crystal & system & functional & remark & result \\
\hline
model 2 of the a-SiO2/a-InGaZnO4 interface with a nearby oxygen vacancy & 3.4 Å into the a-InGaZnO4 from interface 2 & HISS & one site in one model; a metastable level in HSE06; the glass itself may hold the carrier; includes a wider rearrangement of the stack; a lower structure may be missing; the same calculation in HSE06 missed its lab check & +2/+1 CTL referenced to the VBM of amorphous InGaZnO4 3.03 eV \\
nitrogen on the oxygen site near the interface of a-Al2O3 on a-InGaZnO4 & 0.2 Å into the a-InGaZnO4 from interface 1 & HISS & one site in one model; a metastable level in HSE06; the glass itself may hold the carrier; the same calculation in HSE06 missed its lab check & 0/-1 CTL referenced to the VBM of amorphous InGaZnO4 2.90 eV \\
interstitial O near the interface of amorphous HfO2 on amorphous InGaZnO4 & 0.5 Å into the amorphous HfO2 from interface 1, bonded to 1 Hf + 1 O + 1 Zn at charge 0, bonded to 1 Hf + 1 In + 1 Zn at charge -2 & TASK & one site in one model; a metastable level in HSE06; its depth differs with its charge; the same calculation in HSE06 missed its lab check & 0/-1 CTL referenced to the VBM of amorphous InGaZnO4 1.54 eV \\